Calculated properties

1. ordered Co3Al3.5Ga0.5 in Pm: HISS (remark: doubtful: it includes the strain energy of another functional's geometry) mixing energy relative to Co3Ga4 and Co3Al4 in the R-3m structure -9.646 meV/atom